According to r²SCAN+rVV10, monoclinic P21/c Hf₀.₅Zr₀.₅O₂ co-doped with Y (12.5%) and W (6.25%) on the cation sublattice (fully relaxed, single Hf₁₃Zr₁₃Y₄W₂O₆₄ SQS) (remark: not checked against measurements) has a K_VRH of 158 GPa and a shear modulus (Voigt–Reuss–Hill average) of 90 GPa. At the r²SCAN+rVV10 level, tetragonal (P42/nmc) HfO2 with Fe on 18.8% of the cation sites and compensating vacancies on 4.69% of the O sites (stress-free, one quasi-random Hf26Fe6O61 cell) (remark: not checked against measurements; the tetragonal cell is distorted, and is tetragonal only on average) shows a K_VRH of 205 GPa and a shear modulus (Voigt–Reuss–Hill average) of 83 GPa. At the r²SCAN+rVV10 level, ZrO₂:La,Ga (P21/c monoclinic), La on 3.12% and Ga on 3.12% of cation sites, compensating vacancies on 1.56% of O sites (fully relaxed, single Zr₃₀LaGaO₆₃ SQS) (remark: not checked against measurements) shows a K_VRH of 169 GPa and a shear modulus (Voigt–Reuss–Hill average) of 85 GPa. At the HSE06 hybrid DFT level, polar orthorhombic (Pca21) ZrO2 with La on 3.12% of the cation sites, Al on 3.12% of the cation sites and compensating vacancies on 1.56% of the O sites (stress-free, one quasi-random Zr30LaAlO63 cell) (remark: not checked against measurements) shows a K_VRH of 191 GPa and a shear modulus (Voigt–Reuss–Hill average) of 101 GPa. According to DFT (PBEsol), Pca2₁ Hf₀.₅Zr₀.₅O₂ with 18.8% In on cation sites, compensated by vacancies on 4.69% of O sites (fully relaxed, single Hf₁₃Zr₁₃In₆O₆₁ SQS) (remark: not checked against measurements; the polar phase is strongly distorted; a more distorted form of the stress-free polar phase is lower) has a K_VRH of 198 GPa and a shear modulus (Voigt–Reuss–Hill average) of 80 GPa. According to DFT (PBEsol), orthorhombic Pca2₁ HfO₂ with Zr on 50% of cation sites, the dopants ordered in consecutive neighbouring cation planes perpendicular to the polar phase's b axis (fully relaxed Hf₁₆Zr₁₆O₆₄ supercell) (remark: not checked against measurements) has a K_VRH of 215 GPa and a shear modulus (Voigt–Reuss–Hill average) of 109 GPa. According to HSE06 hybrid DFT, Pca2₁ Hf₀.₅Zr₀.₅O₂ with 12.5% Lu on cation sites, compensated by vacancies on 3.12% of O sites (fully relaxed, single Hf₁₄Zr₁₄Lu₄O₆₂ SQS) (remark: not checked against measurements) has a K_VRH of 203 GPa and a shear modulus (Voigt–Reuss–Hill average) of 91 GPa. According to DFT (PBEsol), polar orthorhombic (Pca21) ZrO2 with Ti on 25% of the cation sites (stress-free, one quasi-random Zr24Ti8O64 cell) (remark: not checked against measurements; uncertain, as one strain is very soft) has a K_VRH of 134 GPa and a shear modulus (Voigt–Reuss–Hill average) of 83 GPa. According to DFT-LDA, Pca2₁ HfO₂ with 12.5% La on cation sites, compensated by vacancies on 3.12% of O sites (fully relaxed, single Hf₂₈La₄O₆₂ SQS) (remark: not checked against measurements; the polar phase is strongly distorted) has a K_VRH of 214 GPa and a shear modulus (Voigt–Reuss–Hill average) of 88 GPa. According to r2SCAN meta-GGA, Ti-alloyed polar Pca2₁ HfO₂ with Ti on 18.8% of cation sites (fully relaxed, single Hf₂₆Ti₆O₆₄ SQS) (remark: not checked against measurements; uncertain, as one strain is very soft) has a K_VRH of 104 GPa and a shear modulus (Voigt–Reuss–Hill average) of 89 GPa. At the HSE06 hybrid DFT level, polar orthorhombic (Pca21) Hf0.5Zr0.5O2 with La on 12.5% of the cation sites and W on 6.25% of the cation sites (stress-free, one quasi-random Hf13Zr13La4W2O64 cell) (remark: not checked against measurements) shows a K_VRH of 140 GPa and a shear modulus (Voigt–Reuss–Hill average) of 74 GPa. At the DFT (PBEsol) level, polar orthorhombic (Pca21) ZrO2 with Y on 12.5% of the cation sites and compensating vacancies on 3.12% of the O sites, with the dopants clustered on neighbouring sites (stress-free, Zr28Y4O62 cell) (remark: not checked against measurements; the polar phase is strongly distorted) shows a K_VRH of 204 GPa and a shear modulus (Voigt–Reuss–Hill average) of 85 GPa. According to DFT (PBEsol), Pca2₁ ZrO₂ with 6.25% Y on cation sites, compensated by vacancies on 1.56% of O sites (fully relaxed, single Zr₃₀Y₂O₆₃ SQS) (remark: not checked against measurements) has a K_VRH of 203 GPa and a shear modulus (Voigt–Reuss–Hill average) of 95 GPa. According to r²SCAN+rVV10, tetragonal Hf₀.₅Zr₀.₅O₂ (P42/nmc) with cation sites 6.25% occupied by Y and O sites 1.56% vacant for compensation and 1.56% vacant uncompensated (fully relaxed, single Hf₁₅Zr₁₅Y₂O₆₂ SQS) (remark: not checked against measurements) has a K_VRH of 202 GPa and a shear modulus (Voigt–Reuss–Hill average) of 60 GPa. According to r²SCAN+rVV10, lanthanum and vanadium co-doped tetragonal-phase ZrO₂ (P42/nmc), at 6.25% and 6.25% of cation sites, respectively (fully relaxed, single Zr₂₈La₂V₂O₆₄ SQS) (remark: not checked against measurements) has a K_VRH of 180 GPa and a shear modulus (Voigt–Reuss–Hill average) of 48 GPa. At the DFT-LDA level, cation–anion codoped Pca2₁ ZrO₂ (La on 3.12% of cation sites, F on 1.56% of anion sites) (fully relaxed, single Zr₃₁LaO₆₃F SQS) (remark: not checked against measurements) shows a K_VRH of 219 GPa and a shear modulus (Voigt–Reuss–Hill average) of 105 GPa.